| Formula | Space group | System | experiment | Functional | Result |
|---|---|---|---|---|---|
| CuScP₂Se₆ | P31c | - | - | GGA-PBE | ΔE_f -0.52 eV/atom |
| LiRhH₃ | Pm-3m | - | - | r²SCAN | cell volume per atom 7.8 Å³/atom |
| Li₂CdSiS₄ | I-4 | - | - | HSE | ΔE_f -1.09 eV/atom |
| UTiO4 | C2/c | - | - | r²SCAN | cell volume per atom 12.1 Å³/atom |
| KCoIO₆ | Imma | - | - | r2SCAN+U | cell volume per atom 13.0 Å³/atom |
| Li4Nb3O6F3 | P-62m | no spin | - | r²SCAN | cell volume per atom 11.1 Å³/atom |
| TlAlSi₂O₆ | I4/mcm | - | - | r2SCAN+rVV10 | cell volume per atom 16.3 Å³/atom |
| NaAg₄S₂I | Cm | - | - | r2SCAN+rVV10 | cell volume per atom 22.0 Å³/atom |
| As₂Te₆Cl₄ | C2 | - | - | r2SCAN+D4 | cell volume per atom 35.1 Å³/atom |
| HfTaCo₂ | Fm-3m | - | - | r²SCAN | bulk modulus B_0 184 GPa |
| LiScSe2 | P42/mmc | - | - | HSE | theoretical E_gap 1.64 eV |
| TaRhAs | Pnma | - | - | r²SCAN | cell volume per atom 15.3 Å³/atom |
| FeCl₂ | C2/m | - | FeCl2 (R-3m): cohesive energy = 3.47 eV per atom (heats of formation); FeCl2 (lawrencite, R-3m): density = 3.212 g/cm³ (298 K, X-ray diffraction) | r2SCAN+rVV10 | crystallographic density D_x 3.32 g/cm^3; E_compound − E_competing phases -96 meV/atom; cohesive energy 3.66 eV/atom |
| CaCo(TeO₃)₂ | P2₁/c | - | - | r2SCAN+U | magnetic moment per atom 0.00 μB/atom |
| ordered inverse spinel MgGa₂O₄ | P4₁22 | spin-unpolarized | - | r2SCAN+U | ΔE_f -2.48 eV/atom |
| LiZrPdAl | F-43m | - | - | HSE | theoretical E_gap 1.10 eV |